Within rev-vdW-DF2//r²SCAN+rVV10, the reaction O-H* + Si(OMe)4 + H2O → O-Si(OMe)3* + MeOH + H2O (first ligand exchange) on α-cristobalite SiO2(101) with a single-silanol surface concentration of 4.9 × 10¹⁴ cm⁻² (1.63 nm² supercell) (remark: r2SCAN+rVV10 missed its lab check on barriers; the saddle covers only part of the step) is found to have an Ea (from the adsorbed state) of 1.13 eV, a TS energy relative to isolated reactants of -0.62 eV and a reverse activation barrier Ea,r with respect to the adsorbed products of 1.05 eV.
The reaction NH3(g) → NH2* + H* (dissociative adsorption) at two top atoms that face each other across a trough (bare Si and bare Si) on otherwise H-passivated Si(110) surface (1.25 nm² surface cell) was studied in r²SCAN+rVV10 (remark: this method missed its lab check on barriers), where its activation barrier from the adsorbed state equals 0.18 eV, its ETS relative to separated reactants equals -1.43 eV and its reverse activation barrier Ea(rev) equals 1.05 eV.
The reaction CCTBA → CO* + C11H10Co2O5* (dissociative adsorption) on adsorbate-free Rh(111) (0.99 nm² surface cell) was studied in rev-vdW-DF2//r²SCAN+rVV10 (remark: r2SCAN+rVV10 missed its lab check on barriers; its electronic state is in doubt; r2SCAN+rVV10's magnetism here may be an artefact), where its activation barrier from the adsorbed state equals 0.07 eV and its ETS relative to separated reactants equals -4.06 eV.
Within RPBE//r²SCAN+rVV10, the etch step (*Ge)GeF3 → *GeF + GeF2(g) (GeF2 leaving) on Ge(111), with one H on each top Ge atom (1.25 nm² cell) (remark: r2SCAN+rVV10 missed its lab check on barriers) is found to have a reaction barrier height of 1.00 eV and an effective barrier (largest energy rise from an earlier to a later state along the pathway, including desorption) of 1.00 eV.
Within r²SCAN+rVV10, the reaction GaCl3(g) → GaCl2* + Cl* (dissociative adsorption; GaCl2 goes to the Sb atom and Cl to the Ga atom) at two bonded surface atoms (bare Ga and bare Sb) on clean (110) surface of GaSb (1.58 nm² surface cell) (remark: this method missed its lab check on barriers) is found to have an activation barrier from the adsorbed state of 0.87 eV, an ETS relative to separated reactants of -1.22 eV and a reverse activation barrier Ea(rev) of 0.47 eV.
Within HSE06-D3(BJ)//r²SCAN+rVV10 with a CCSD(T) cluster correction, the etch step (*N)SiF3 + H2O(g) → *NH + SiF3(OH)(g) (H2O breaking the last Si-N back bond; once the site has reacted with 2 HF; the site also has a dative bond to *NH2) on β-phase Si3N4 (10-10) surface functionalized with NH2 at 4.5 groups/nm² and NH at 4.5 groups/nm² (1.32 nm² surface cell) (remark: r2SCAN+rVV10 missed its lab check on barriers; a higher saddle may lie on the way) is found to have an energy barrier from the adsorbed reactants to the transition state of 0.94 eV and a TS energy relative to isolated reactants of 0.34 eV.
The reaction SnH4(g) → SnH3* + H* (dissociative adsorption; SnH3 goes to the Sn atom and H to the Ge atom) at the two atoms of one dimer (bare Ge and bare Sn) on Ge(001)-(2×1):H surface, apart from the reacting sites (2.56 nm² surface cell) was studied in rev-vdW-DF2//r²SCAN+rVV10 (remark: r2SCAN+rVV10 missed its lab check on barriers; the saddle covers only part of the step), where its activation barrier from the adsorbed state equals 0.26 eV and its ETS relative to separated reactants equals -0.18 eV.
Within r²SCAN+rVV10, the ligand transfer F* + SOCl2 → Cl* + SOFCl, which hands Cl to a top Ga atom (originally bonded to 5 F) on GaF3(01-12) at its fivefold site (2.01 nm² cell) (remark: this method missed its lab check on barriers; the barrier may be largely the molecule's release from another site) is found to have an intrinsic activation energy (relative to the adsorbed reactant) of 0.90 eV, a transition state energy with respect to the separated reactants of -0.52 eV and a reverse barrier height referenced to the adsorbed products of 0.28 eV.
The reaction GaCl(g) + H* → GaHCl* (insertion in a surface bond) at a surface N atom on hydrogen-covered GaN(000-1) (θ(H) = 3/4, in-plane cell area 1.05 nm²) was studied in RPBE//r²SCAN+rVV10 (remark: not checked against measurements), where its activation barrier from the adsorbed state equals 1.77 eV, its ETS relative to separated reactants equals 1.11 eV and its reverse activation barrier Ea(rev) equals 1.09 eV.
The reaction O-H* + InCp → O-In* + CpH (first ligand exchange) on α-Al2O3(0001) hydroxylated to 15.3 bridging OH/nm² (1.37 nm² supercell) was studied in rev-vdW-DF2//r²SCAN+rVV10 (remark: r2SCAN+rVV10 missed its lab check on barriers), where its Ea (from the adsorbed state) equals 1.18 eV, its TS energy relative to isolated reactants equals 0.70 eV, its reverse activation barrier Ea,r with respect to the adsorbed products equals 0.59 eV and its effective barrier with desorption included (largest climb from any state to a later one along the reaction path) equals 1.18 eV.
The reaction Cl* + H* → HCl(g) (recombinative desorption) at two top atoms that face each other across a trough (Al-Cl and As-H) on otherwise uncovered AlAs(110) (1.36 nm² supercell) was studied in HSE06-D3(BJ)//r²SCAN+rVV10 (remark: r2SCAN+rVV10 missed its lab check on barriers; no saddle was found), where its activation energy Ea equals 1.53 eV.
Within RPBE//r²SCAN+rVV10, the reaction Cl* + H* → HCl(g) (recombinative desorption) at the two atoms of the upper terrace's last dimer (Si-Cl and Ge-H) on otherwise clean silicon (001) surface with (2×1) terraces separated by rebonded SB steps (4.73 nm² surface cell) (remark: r2SCAN+rVV10 missed its lab check on barriers; a bare dimer is flat rather than buckled in some state; a structure isn't fully relaxed; no saddle was found; other bonds change too; the steps were kept buckled, though a level form with spins is lower in some methods) is found to have a forward activation energy of 1.79 eV.
Within r²SCAN+rVV10, the ligand transfer F* + SiBr4 → Br* + SiFBr3, which hands Br to a top Hf atom (originally bonded to 5 F and 3 O) on F-covered monoclinic HfO2(-111), 18.3 F atoms/nm² (1.31 nm² surface cell) (remark: this method missed its lab check on barriers; a higher saddle may lie on the way; a lower path may exist; the starting site has a lower form; the surface is metastable, as it has a lower form) is found to have an intrinsic activation energy (relative to the adsorbed reactant) of 1.13 eV, a transition state energy with respect to the separated reactants of 0.62 eV and a reverse barrier height referenced to the adsorbed products of 0.50 eV.
The etch step *GaCl2 + Cl2(g) → *GaCl2-Cl + Cl (on 1 As), where Cl is shared with Ga (Cl2 splitting its Cl-Cl bond; once the site has reacted with 2 Cl2) on clean GaAs(110) surface (1.35 nm² surface cell) was studied in RPBE//r²SCAN+rVV10 (remark: not checked against measurements; a barrierless path may exist; a higher saddle may lie on the way; a lower path may exist; the molecule first splits at other atoms; the saddle covers only a later part of the step), where its energy barrier measured from the path's initial state equals 0.25 eV and its TS energy relative to isolated reactants equals -2.19 eV.
Within r²SCAN+rVV10, the reaction SiH4(g) + H* → SiH3* + H2(g) (exchange with a surface group; the molecule's Si atom gives one of its own H atoms to the leaving group, and takes the surface's) at a surface Si atom on H-covered 4H-SiC(11-20) (1.07 nm² cell) (remark: not checked against measurements; the saddle covers only part of the step) is found to have an Ea (from the adsorbed state) of 2.35 eV, a TS energy relative to isolated reactants of 2.16 eV, a reverse activation barrier Ea,r with respect to the adsorbed products of 1.99 eV and an effective barrier with desorption included (largest climb from any state to a later one along the reaction path) of 2.35 eV.
Within r²SCAN on r²SCAN+rVV10 geometries, the reaction Ta-O + HBr → Ta-Br + H-O of one molecule with one Ta-O bond in vitreous Ta2O5 (for the bond that gave the lowest TS in the search) (remark: barely checked against measurements; a learned potential made the glass; probably about 0.2 eV too low, to judge by coupled cluster on molecules; the search is unsure in glasses with a metal; the molecule may have easier ways to react; the attacked bond doesn't fully break) is found to have a transition-state energy above the molecule's lowest state beside the bond of 0.23 eV.
Within PBE0-D3(BJ) on r²SCAN+rVV10 geometries, the reaction Zn-O + NH3 → Zn-NH2 + H-O of one molecule with one Zn-O bond in vitreous ZnSnO3 (for the bond that gave the lowest TS in the search) (remark: barely checked against measurements; a learned potential made the glass; probably about 0.2 eV too low, to judge by coupled cluster on molecules; the search is unsure in glasses with a metal; a higher saddle may lie on the way) is found to have a transition-state energy above the molecule's lowest state beside the bond of 0.60 eV.
Within RPBE//r²SCAN+rVV10, the reaction OH* → O* + H* (ligand's decomposition on a metal; following H2O → OH* + H) on bare Pt(111) (1.07 nm² cell) (remark: not checked against measurements; its electronic state is in doubt) is found to have a forward activation energy of 1.00 eV and a reverse activation barrier Ea(rev) of 0.59 eV.
Within HSE06-D3(BJ)//r²SCAN+rVV10, the reaction GaCl3(g) + H* → GaCl2* + HCl(g) (exchange with a surface group; the molecule's Cl atom bonds to the surface group's H atom, and the rest of the molecule stays on the surface) at a surface P atom on H-covered InP(001)-2×2 (one H on each dimer, 1.39 nm² cell) (remark: not checked against measurements; the saddle may be that of another motion) is found to have an activation barrier from the adsorbed state of 1.89 eV, an ETS relative to separated reactants of -0.20 eV, an Eb,rev referenced to the adsorbed products of 0.10 eV and an overall reaction barrier, maximum energy rise from any state to a subsequent state, including product desorption of 2.21 eV.